{"formula": "ferroelectric orthorhombic HfO2", "case": "(Zr_Hf–Ti_Hf) defect complex, charge -1, spin 1/2, about C1 symmetry, nucleus: Hf with 7 O at 2.05 to 2.29 Å, 3.37 Å from the atom with the most spin", "xc": "PBEsol on HSE06 geometries", "remark": "the electron may be partly the host's own", "spin-up minus spin-down electron count in the atom's Voronoi cell [electrons]": 0.005}